DFT results

With RPBE//rev-vdW-DF2, we obtain for Mo(CH2CHCHCH2)3* dissociation to Mo(CH2CHCHCH2)2(CH2CHCCH2)* + H* at the (110) surface of molybdenum (remark: this method puts whole depositions too far uphill) a reaction energy with each species adsorbed separately of -0.04 eV. Calculations on an O atom (bonded to 3 In at 2.06 to 2.11 Å) in amorphous multicomponent oxide with In, Ga and Zn cations in a mole ratio of 4:1:1 (undefected host, quenched structure no. 5) with LAK on r2SCAN geometries (remark: such values missed their lab check; a learned potential made the glass) yield a NQCC C_Q for ¹⁷O of 4.98 MHz. With HSE06 ΔSCF on r2SCAN+rVV10 geometries, we obtain for a surface O atom (bonded to 2 Hf, and to Mo of the adsorbate; 0.3 Å below the adsorbate-free surface's top heavy atom) beside intact adsorbed MoF6 on fluorinated monoclinic HfO2(001), with 7.6 bridging F per nm² (coverage 0.95 per nm²) (remark: its lab check passed, but had no case like this; one of several forms of this termination; the surface is metastable, as it has a lower form; partly dissociated, with a bond stretched by over 18%; at best metastable, as a reacted form is lower) an O 1s binding energy (referenced to the vacuum level of the adsorbate-free surface, calibrated to one measured line) of 538.08 eV and an O 1s core-level shift with respect to the substrate line of 1.60 eV. Calculations on indium cluster (n = 3) on a bare RuAl(110) substrate (most stable cluster geometry obtained, surface reaction not included) with RPBE (remark: the same calculation in r2SCAN+rVV10 missed its lab check) yield a binding energy per atom relative to isolated adatoms (positive = bound) of -0.01 eV, a binding energy of one atom to the rest of the adsorbed cluster, relative to an isolated adatom (positive if bound) of -0.02 eV and an average binding energy per atom of the supported cluster, free-atom reference (positive = bound) of 2.70 eV. With DFT (r2SCAN), we obtain for a Zn atom (bonded to 4 O; 3.78 Å from the defect) at interstitial H (charge -1; as H on metal; nearest metals Zn at 1.7 Å, Zn at 1.8 Å, Ga at 3.0 Å, Ga at 3.1 Å and Ga at 3.1 Å) in a-GaZnO (Ga:Zn = 1:1) (remark: not checked against measurements; a learned potential made the glass; usually not the lowest form at this charge; without the cell's charged background, about 0.2 eV higher per unit of positive charge; with the core hole its sign may differ) a ΔEB(Zn 1s, initial state) with respect to the pristine-film Zn average of -0.12 eV and an initial-state chemical shift of the Zn 1s XPS binding energy from the same atom's defect-free value of -0.03 eV. Calculations on the aqueous cleavage of the Hf-O bond of Hf(OSiH3)2(OH)-OSiH3 (a cluster model of a silicate of Hf) by acid hydrolysis with H3O⁺ (3 further explicit waters, etchant at 1 mol/L, hydrolysis) with ωB97M-V/C-PCM//B3LYP-D4 (remark: this method missed its lab check; the change with temperature is unreliable; the metal has fewer neighbors than in many solids, so may react far more easily than its film; the metal may hold too few waters; ωB97M-V's barriers on metals are below measured ones; forms with a further bridge, which can be much lower, were left out) yield a log10(k_Eyring/s⁻¹) per bond at 80 °C with 1 mol/L etchant of 5.4 and a log10(k_Eyring/s⁻¹) per bond at 160 °C with 1 mol/L etchant of 6.7. With ωB97X-D3(BJ), we obtain for the product complex of the vapor-phase ligand redistribution RhF6 + SiCl4 → RhClF5 + SiCl3F (S = 3/2) a d(Rh–F) for the bond broken by the reaction of 3.81 Å, a Mayer bond order of the reaction's scissile Rh–F bond of 0.00, a d(Si–Cl) for the bond broken by the reaction of 3.65 Å, a Mayer bond order of the reaction's scissile Si–Cl bond of 0.00, a r_Rh–Cl (bond formed during the reaction) of 2.39 Å and a MBO of the Rh–Cl bond that forms in the reaction of 0.60. With LAK with a full core hole on r2SCAN geometries, we obtain for an O atom (neighbours Ga at 1.85 Å (which has 4 O), In at 2.21 Å (5 O), In at 2.28 Å (6 O), In at 2.32 Å (6 O)) in amorphous multicomponent oxide with In, Ga and Zn cations in a mole ratio of 3:2:1 (no defects, quench #2, broadening = 1 eV, energy calibrated to expt. ZnO peak) (remark: such values missed their lab check; a learned potential made the glass) a rising-edge energy at 0.25 Mb in the O K-edge absorption spectrum of 532.31 eV, a centroid energy of the O K-edge absorption spectrum between 528 and 548 eV of 538.27 eV, a photon energy of the 1st of 3 absorption maxima at the oxygen K edge of 534.0 eV, an O K-edge photoabsorption peak location (no. 2 of 3) of 536.1 eV and an O K-edge photoabsorption peak location (no. 3 of 3) of 538.4 eV. Calculations on the SiH3Br* → SiH2Br* + H* elementary reaction on Si-terminated ZrSi2 ((021) facet, axes c < a < b) with r2SCAN+rVV10//rev-vdW-DF2 (remark: not checked against measurements) yield a reaction energy with each species adsorbed separately of -1.42 eV. With r2SCAN + defect scattering theory, we obtain for a N–vacancy defect pair (N_i–V_Rh) in Rh (Fm-3m) a specific residual resistivity (dilute limit) of 4.71 μΩ cm per at.%. Calculations on nonpolar layered hexagonal AlN in which the layers are held flat and yttrium substitutes for 8.33% of the cations by filling neighboring basal layers in sequence (variable-cell relaxation to zero stress, Al44Y4N48 supercell) with r2SCAN+rVV10 yield an effective coordination number around Al of 4.6, a mean bond length of aluminum atoms of 1.960 Å, an effective coordination number around Y of 4.8, a mean bond length of yttrium atoms of 2.166 Å, an effective coordination number around N of 4.5 and a mean bond length of nitrogen atoms of 1.969 Å. Calculations on SiH3N(CH3)2* ⟶ SiH2N(CH3)2* + H* on a 5.1 nm⁻² F-precovered, Si-terminated IrSi(011) surface (b < a < c) (surface cell area 1.57 nm²) with r2SCAN+rVV10//rev-vdW-DF2 (remark: the same calculation in rev-vdW-DF2 missed its lab check on clean surfaces' barriers; only an estimate, as no saddle converged; the clean surface's value is doubtful) yield a change in transition-state energy from the clean surface, with both energies relative to the gas of 0.53 eV. Calculations on a divacancy (V2) (V_C–V_C) in C (Fd-3m) (charge -1, spin 1/2, about Cs symmetry, nucleus: C with 3 C at 1.50 Å, 2.64 Å from the atom with the most spin) with r2SCAN on HSE06 geometries (remark: may be spin-contaminated) yield a spin density integrated over the atom's Voronoi cell of 0.392 electrons. Calculations on a Sc–O defect pair (Sc_Si–O_i) in 4H-SiC (4H polytype, charge 0, spin 1/2, on the quasi-cubic site of Si, about Cs symmetry, nucleus: Si with 4 C at 1.84 to 1.93 Å, 4.8 Å from the atom with the most spin) with hybrid DFT (HSE06) (remark: the isotropic part lacks core polarization) yield an isotropic hyperfine interaction with the ²⁹Si nucleus of -7.73 MHz and a ²⁹Si anisotropic hyperfine parameter b (with A∥ = a + 2b) of -1.60 MHz. Calculations on CH3CH2OH(a) → CH3CH2O(a) + H(a) on Ru(0001) precovered with 1.3 2,4-dimethylpentadienyl/nm² (1.59 nm² cell, dmpd: 2,4-dimethylpentadienyl) with RPBE//rev-vdW-DF2 (remark: the reactant is unbound in this method, so this means little) yield a reaction barrier measured from the adsorbed reactant of 0.71 eV. With DD-r2SCAN, we obtain for Cu substituting for Y (Cu_Y) in bixbyite Y2O3 (Y site with O coordination number 6 and average bond distance 2.28 Å, supercell moment 2 μB for charge 0, 1 μB for charge -1, metastable atomic arrangement for charge 0) (remark: such values missed their lab check) a reorganisation energy λ for q = 0, starting at the q = -1 equilibrium geometry of 1.22 eV, a Huang–Rhys factor for lattice relaxation after the charge-state change -1 → 0, evaluated in charge state 0 of 33, a 1D effective phonon energy ħΩ, charge 0, 0/-1 CCD of 32 meV, a reorganisation energy λ for q = -1, starting at the q = 0 equilibrium geometry of 1.33 eV, a Huang–Rhys factor for lattice relaxation after the charge-state change 0 → -1, evaluated in charge state -1 of 34 and a 1D effective phonon energy ħΩ, charge -1, 0/-1 CCD of 35 meV. Calculations on an Al atom (bonded to 4 O at 1.69 to 1.82 Å; 3.3 Å from the defect's centre; 2.7 Å into the amorphous Al2O3 from the interface) at a Si dangling bond (backed by two Si and one O) with P in place of the Si (charge 0; 0.5 Å into the Si from the interface) in a stack of Si(001)–Al2O3 interface with r2SCAN ΔSCF on HSE06 geometries (remark: atoms' shifts narrowly missed their lab check; one small model of the interface; the frozen core made Al's shifts 12% off in test molecules) yield a ΔBE(Al 2p) vs. the interior mean of defect-free amorphous Al2O3 of -0.98 eV. With LAK + defect scattering theory, we obtain for a Cl–vacancy defect pair (Cl_i–V_Y) in Al3Y (P6_3/mmc) (remark: not checked against measurements; another form may be the real one) a direction-averaged residual resistivity per atomic percent in the dilute limit of 53.2 μΩ cm per at.%. Calculations on a Ga atom (bonded to 4 O at 1.82 to 1.95 Å) in a-InGaO (In:Ga = 2:1) (undefected host, quenched structure no. 5) with LAK on r2SCAN geometries (remark: such values missed their lab check; a learned potential made the glass) yield a quadrupole interaction constant C_Q of the ⁷¹Ga nucleus of 22.9 MHz. With rev-vdW-DF2, we obtain for the surface reaction cyclo[CH(SiI3)CHCHCHCH]* -> cyclo[CH(SiI2)CHCHCHCH]* + I* on the (110) face of tetragonal MoSi2, Mo/Si-terminated (remark: an earlier saddle may be higher) a Si–I distance in the transition state, breaking bond of 3.38 Å, a magnitude of the imaginary frequency at the transition state in the rigid-slab approximation of 31 cm-1, a net adsorbate charge at the transition state from Bader analysis of -0.79 e and a ZPVE correction to the forward barrier height of -0.02 eV. Calculations on a short-circuited Mo(110)/wurtzite Ga0.67Sc0.33N(0001)/Mo(110) capacitor (8 ML (cation planes), zigzag-chain ordering of the minority cation, bcc Mo coherently strained to the film, one domain) with r2SCAN+rVV10 (remark: not checked against measurements; the electrode is strained by up to 5.2%; an interface reacted) yield an out-of-plane electric field in the film (negative when opposite to the polarization) of 0.7 MV/cm. Calculations on Be substituting for Ti (Be_Ti) in rock-salt TiC with DFT (PBEsol) (remark: not checked against measurements) yield a relaxation volume of -1.6 Å^3, a biaxial strain coefficient of the formation energy, (001) plane, tensile strain positive of 40 meV/% and a slope of defect formation energy vs. axial tensile strain, uniaxial stress in the [100] direction of 17 meV/%. Calculations on antipolar orthorhombic (Pbca) Hf0.5Zr0.5O2 with Mg on 6.25% of the cation sites and compensating vacancies on 3.12% of the O sites (clamped to the polar phase's (001) plane at +2% biaxial strain, in its own lowest orientation, one quasi-random Hf15Zr15Mg2O62 cell) with HSE06 on r2SCAN+rVV10 geometries (remark: not checked against measurements) yield a computed energy band gap (counting any defect levels) of 5.2 eV. Calculations on a Zn atom (bonded to 4 O; 3.39 Å from the defect) at interstitial H (charge -1; as H on metal; nearest metals In at 1.8 Å, Zn at 2.4 Å, Zn at 2.5 Å, In at 2.8 Å and Zn at 3.0 Å) in amorphous In-Ga-Zn oxide (In:Ga:Zn = 2:1:3) with DFT (r2SCAN) (remark: such values missed their lab check; a learned potential made the glass; usually not the lowest form at this charge) yield a nuclear quadrupole coupling constant C_Q of ⁶⁷Zn of -28.4 MHz and an electric-field-gradient (EFG) asymmetry η of 0.46. With DFT (r2SCAN), we obtain for α-Ga2O3 (R-3c) with 1.04 % of the O atoms substituted by F, i.e. 6.5×10²⁰ F per cm³ (periodically doped with neutral impurities, r2SCAN cell parameters from before doping, excluding SOC) (remark: not checked against measurements) a number of free electrons per dopant atom of 1. With hybrid DFT (HSE06), we obtain for Ar in an interstitial position (Ar_i) in rhombohedral LaAlO3 a distance between Ar and its nearest neighbor Al in the +2 charge state of 2.25 Å and a distance between Ar and its nearest neighbor O in the 0 charge state of 2.32 Å. With LAK ΔSCF on r2SCAN geometries, we obtain for an In atom (neighbours O at 2.07, 2.12 and 2.17 Å; H at 1.73 Å; nearest metal Zn at 3.23 Å; 1.73 Å from the defect) at an O vacancy holding one H (charge -1; as H on metal; the missing O was bonded to 3 In and 1 Zn; nearest metals Zn at 1.8 Å, In at 1.9 Å, Zn at 2.0 Å, In at 2.8 Å and In at 3.7 Å) in a-InZnO (In:Zn = 1:3) (remark: not checked against measurements; a learned potential made the glass; it may ionize in a larger cell; metals trap two of the electrons, and in HSE06 such forms are almost never as stable as charge +1; includes a lasting rearrangement of the glass; without the cell's charged background, about 0.2 eV higher per unit of positive charge) an In 3d XPS binding energy shift vs. the mean over In atoms in the defect-free film of -0.37 eV. With DFT (r2SCAN), we obtain for an O atom (bonded to 1 In and 2 Ga; to 1 In and 1 Ga without the defect; 2.79 Å from the defect) at an O vacancy (charge +2; the missing O was bonded to 4 Ga; nearest metals Ga at 2.2 Å, Ga at 2.3 Å, Ga at 3.1 Å, Ga at 3.1 Å and Ga at 3.1 Å) in a-InGaO (In:Ga = 1:5) (remark: not checked against measurements; a learned potential made the glass; includes a lasting rearrangement of the glass; without the cell's charged background, about 0.2 eV higher per unit of positive charge; with the core hole its sign may differ) a ΔEB(O 1s, initial state) with respect to the pristine-film O average of 0.19 eV and an initial-state chemical shift of the O 1s XPS binding energy from the same atom's defect-free value of 0.63 eV. Calculations on a Zn atom (with a share of the trapped electrons; neighbours O at 1.86 and 1.99 Å; nearest metal Ga at 2.37 Å; 1.39 Å from the defect) at an O vacancy (charge 0; the missing O was bonded to 1 Ga and 3 Zn; nearest metals Zn at 1.4 Å, Ga at 1.7 Å, Zn at 2.5 Å, Zn at 2.7 Å and Zn at 2.8 Å) in amorphous Ga-Zn oxide (Ga:Zn = 1:2) with HSE06 ΔSCF on r2SCAN geometries (remark: not checked against measurements; a learned potential made the glass) yield a Zn 2p XPS binding energy shift vs. the mean over Zn atoms in the defect-free film of 0.10 eV. Calculations on an excess sulfur atom in a-Ti35Al15N50 (one supercell, rate-limiting saddle of the lowest-barrier percolating path, N at 1.69 Å and Ti at 2.28, 2.31 and 2.40 Å nearby, without ZPE) with DFT (r2SCAN) (remark: not checked against measurements; an unconverged hop may be higher; for H in metallic glasses such barriers are mostly above the measured ones; a learned potential made the glass) yield an activation energy of permeability (per atom, from triplet-state S2 gas) of 2.82 eV. With hybrid DFT (HSE06), we obtain for a Ca–Ti defect pair (Ca_Ga–Ti_Ga) in monoclinic Ga2O3 (charge +1, spin 1/2, on the Ga site with 6 O at a mean 2.00 Å and the Ga site with 6 O at a mean 2.00 Å, about C1 symmetry, nucleus: Ca with 6 O at 2.14 to 2.30 Å, part of the defect, 2.3 Å from the atom with the most spin) (remark: the isotropic part lacks core polarization) a smallest principal ⁴³Ca hyperfine interaction constant by absolute value of 1.43 MHz, an intermediate-magnitude principal value of the ⁴³Ca hyperfine tensor of 2.70 MHz and a largest-magnitude principal value of the ⁴³Ca hyperfine tensor of 2.78 MHz. Calculations on the gas-phase dissociation Hf(NMe2)3(NSi2H6) → Hf(NMe2)3 + NSi2H6 with PBE0-D3(BJ)//ωB97X-D3(BJ) (remark: not checked against measurements) yield a bond dissociation energy at 0 K of 5.01 eV.